Crystal; Space group; Theory; Remark; Energy of mixing from Mg3ZnO4 and Sn3ZnO4 in the Pm-3m structure [meV/atom]
Mg₂SnZnO₄; P4/mmm, tetragonal; MACE-MPA-0 (machine-learned potential); doubtful: the cell and its end members may not have kept one structure; 166.3